First-principles data

We ran r2SCAN+rVV10 on the etch step (*Si)(*SiF)SiF2 + H(g) → (*Si)SiHF2 + *SiF• (H• breaking the Si-Si chain bond; once the site has reacted with 1 F2) on Si(110) surface with each topmost Si atom bonded to one F atom (cell area 1.25 nm²) and found that its outward supercell dipole with surface-bound products minus that of the starting surface is 0.09 e Å.